Calculated properties

At the LAK ΔSCF on r2SCAN geometries level, an In atom (neighbours O at 2.09, 2.10, 2.10, 2.12 and 2.15 Å; nearest metal Zn at 3.19 Å; 2.67 Å from the defect) at interstitial H (charge +1; as a hydroxyl; nearest metals Ga at 2.5 Å, In at 2.7 Å, In at 2.7 Å, In at 2.8 Å and Zn at 3.1 Å) in low-density non-crystalline InGaZnO4 (mass density 5.53 g/cm³) (remark: not checked against measurements; a learned potential made the glass; without the cell's charged background, about 0.2 eV higher per unit of positive charge) shows an In 3d XPS binding energy shift vs. the mean over In atoms in the defect-free film of 0.11 eV.